Simulation summary

HSE12s run on ordered CdS0.2Te0.8 (100) surface (space group I-4m2), 9.0 Å film finished: electron affinity = 3.8 eV
r²SCAN+rVV10 run on wurtzite cadmium telluride (10-10) surface (space group P6_3mc), 7.9 Å film finished: electron affinity = 3.8 eV; vs measured: CdTe (F-43m): electron affinity 4.5 eV (300 K)
DFT (r2SCAN) run on ZnBeS2, (010)-oriented film, about 12 Å thick ({10-10} on the underlying hexagonal axes), with Te for the outermost S finished: electron affinity = 2.9 eV
AM05 run on Hg2Zn3Se3Te2 (space group R3m), (11-20) surface, 8.5 Å film finished: electron affinity = 3.8 eV
LDA+U run on UNI (space group P4/nmm), atomically thin sheet, 2 layers finished: electron affinity = 4.2 eV
r²SCAN+D3(BJ) run on PtSnSSe3 (space group Cm), atomically thin sheet, 2 layers (remark: doubtful) finished: electron affinity = 5.1 eV
r²SCAN+D3(BJ) run on USeO5 (space group P21/m), sheet, 1 layer finished: electron affinity = 5.0 eV
HISS run on CaMg2PBi (space group P3m1), (11-20) surface, 8.9 Å film finished: electron affinity = 3.1 eV
DFT (LDA) run on In2Te5 (space group C2/m), sheet, 1 layer finished: electron affinity = 4.1 eV
DFT (LDA) run on In4GaAs4Sb (space group I-4m2), (100) surface, 8.6 Å film finished: electron affinity = 4.2 eV
hybrid DFT (HSE06) run on RhLiSe2 (10-10) surface (space group P-3m1), 16.3 Å film finished: electron affinity = 5.0 eV
DFT (r2SCAN) run on SnPt3S8 (space group P2/m), sheet, 2 layers finished: electron affinity = 4.8 eV
r²SCAN+D3(BJ)-ATM run on In3Ga2P2As3 (space group Cm), (010) surface, 8.2 Å film finished: electron affinity = 3.8 eV
DFT (r2SCAN) run on HgBeS2 (110) surface (space group I-42d), 5.8 Å film finished: electron affinity = 3.9 eV
DFT (r2SCAN) run on MgCd4Se2Te3 (space group Cm), (010) surface, 4.5 Å film finished: electron affinity = 3.4 eV
DFT (r2SCAN) run on Ga2Al2P3As (space group P3m1), (11-20) surface, 5.8 Å film finished: electron affinity = 4.5 eV
DFT (LDA) run on bismuth selenide (0001) surface (space group R-3c), 13.0 Å film finished: electron affinity = 4.2 eV
WC run on HgGaTeI, sheet (remark: doubtful) finished: electron affinity = 4.1 eV
HISS+SOC run on phosphorus pentabromide (010) surface (space group Pbcm), 8.8 Å film finished: electron affinity = 3.9 eV
vdW-DF3-opt2 run on delafossite ScCuO2 (space group R-3m), (11-20) surface, 6.4 Å film finished: electron affinity = 2.5 eV
hybrid DFT (HSE06) run on PdPtSrO6 (11-20) surface (space group P312), 5.2 Å film (remark: doubtful: this k-mesh is coarse for a metal) finished: electron affinity = 5.7 eV
HSE06+D3 run on BaSeS (space group Cmcm), atomically thin sheet, 3 layers finished: electron affinity = 3.1 eV
r²SCAN+D4 run on LiCaGaN2 (space group P21/c), (010) surface, 3.4 Å film finished: electron affinity = 2.5 eV
TM run on InSeO3F (010) surface (space group P2_1/m), 10.2 Å film finished: electron affinity = 4.1 eV